[DFT (PBEsol)] α-quartz GeO2 (space group P3221), (0001) surface, 11.4 Å film: calculated smallest direct gap = 3.571 eV [measured: bulk GeO2 (hexagonal, quartz type, P3121): band gap = 6.6 eV]
[DFT (PBEsol)] rock salt SrO(001) slab, film thickness 7.7 Å: calculated smallest direct gap = 2.467 eV [measured: bulk SrO (NaCl type, Fm-3m): smallest direct gap = 5.79 eV (single crystal, 2 K, direct gap at X point)]